DFT results

- EtOH adsorbed on hydroxylated monoclinic HfO2(-111), with 2.3 terminal OH, 2.3 bridging OH and 2.3 H2O per nm², intact molecule, surface coverage 0.76 nm^-2: RPBE-D3//r²SCAN+rVV10 (remark: not checked against measurements) adsorption energy (negative if bound) -0.96 eV
- SiMe4 adsorbed on hydroxylated anatase TiO2(001), with 4.7 terminal OH per nm², intact molecule, surface coverage 0.78 nm^-2: RPBE-D3//r²SCAN+rVV10 (remark: not checked against measurements; the real surface's reconstruction is left out) adsorption energy (negative if bound) -0.55 eV
- H2O adsorption complex on an amorphous SiO2 surface carrying Si-CH3 groups (4.1 groups/nm²), intact molecule, surface coverage 0.69 nm^-2: RPA+rSE@PBEsol//r²SCAN+rVV10 (remark: not checked against measurements; one small patch, and a learned potential made the glass) adsorption energy (negative if bound) -0.39 eV
- Te(SiMe3)2 adsorbed on hydroxylated α-Al2O3(0001), with 15.3 bridging OH per nm², intact molecule, surface coverage 0.73 nm^-2: r²SCAN+rVV10 (remark: not checked against measurements) adsorption energy (negative if bound) -0.90 eV
- Ru(EtCp)2 adsorbed on β-Si3N4(0001) with 6.0 F and 6.0 NH per nm², intact molecule, surface coverage 0.67 nm^-2: ωB97M-V//r²SCAN+rVV10 (remark: not checked against measurements) adsorption energy (negative if bound) -0.81 eV
- AlMe2(OiPr) adsorbed on TiN(111), with a full layer of NH in the places of the next N, intact molecule, surface coverage 1.08 nm^-2: rev-vdW-DF2 (remark: not checked against measurements; an idealized termination; counts from the monomer, though the vapour can be largely dimers) adsorption energy (negative if bound) -1.17 eV
- Mo(PhEt)2 adsorbed on Mo(110) precovered with 4.6 CN per nm², 1.75 nm² cell, PhEt: ethylbenzene: r²SCAN+rVV10//rev-vdW-DF2 (remark: the same calculation in rev-vdW-DF2 missed its lab check on clean surfaces) adsorption energy E_ads (negative = bound) -1.96 eV, ΔE_ads relative to the clean surface (positive = weaker adsorption) 0.55 eV
- HCN adsorbed on Si-terminated TaSi2(10-12): RPBE//rev-vdW-DF2 (remark: the same calculation in rev-vdW-DF2 missed its lab check) adsorption energy E_ads (negative = bound) -1.25 eV, E_f [CH4(g)/NH3(g)/H2(g) reference] 1.95 eV
- AlCl3 on Si(111) whose top Si atoms each carry one H, intact molecule, surface coverage 0.87 nm^-2: RPBE-D3//r²SCAN+rVV10 (remark: not checked against measurements; counts from the monomer, though the vapour can be largely dimers) adsorption energy (negative if bound) -0.61 eV
- HCl adsorbed on a free monolayer of MoS2, coverage 0.72 per nm², intact: RPBE-D3//r²SCAN+rVV10 (remark: not checked against measurements) adsorption energy (negative if bound) -0.19 eV
- RuCp2 adsorbed on Ru(0001) precovered with 10.1 H per nm², 1.59 nm² cell: optB88-vdW//rev-vdW-DF2 (remark: the same calculation in rev-vdW-DF2 missed its lab check on clean surfaces; the search may have missed a lower arrangement of the layer) adsorption energy E_ads (negative = bound) -0.88 eV, ΔE_ads relative to the clean surface (positive = weaker adsorption) 0.20 eV
- HF adsorbed on H-terminated Ge(100)-(2×1) with one H per dimer atom, intact molecule, surface coverage 0.78 nm^-2: rev-vdW-DF2//r²SCAN+rVV10 (remark: not checked against measurements) adsorption energy (negative if bound) -0.19 eV
- OH adsorbed on amorphous InGaZnO4 with 6.9 OH per nm², coverage 0.86 per nm², intact: r²SCAN+rVV10 (remark: not checked against measurements; one small patch, and a learned potential made the glass; the surface is metastable, as it has a lower form) adsorption energy (negative if bound) -1.59 eV
- ZrCl4 adsorbed on a free monolayer of WSe2, coverage 0.66 per nm², intact: r²SCAN+rVV10 (remark: not checked against measurements) adsorption energy (negative if bound) -0.46 eV
- RhCl(PF3)2 adsorbed on Rh(111) precovered with 2.5 Cl per nm², 1.57 nm² cell: RPBE//rev-vdW-DF2 (remark: the same calculation in rev-vdW-DF2 missed its lab check on clean surfaces; it may split as it lands) adsorption energy E_ads (negative = bound) -1.48 eV, ΔE_ads relative to the clean surface (positive = weaker adsorption) 0.00 eV
- Ti(OiPr)4 adsorbed on bare bixbyite Y2O3(111), intact molecule, surface coverage 0.52 nm^-2: RPBE-D3//r²SCAN+rVV10 (remark: not checked against measurements) adsorption energy (negative if bound) -3.02 eV
- MeNH2 adsorbed on bare cubic TaN(100), distorted, intact molecule, surface coverage 0.65 nm^-2: RPBE (remark: the same calculation in r2SCAN+rVV10 missed its lab check; the thin slab distorts; the surface is metastable, as it has a lower form) adsorption energy (negative if bound) -0.75 eV
- WF6 on hydroxylated β-Ga2O3(010) (5.8 terminal and 5.8 bridging OH per nm²), intact molecule, surface coverage 0.73 nm^-2: HSE06-D3//r²SCAN+rVV10 (remark: not checked against measurements; at best metastable, as a reacted form is lower in r2SCAN+rVV10; a bond of the surface opens) adsorption energy (negative if bound) -1.09 eV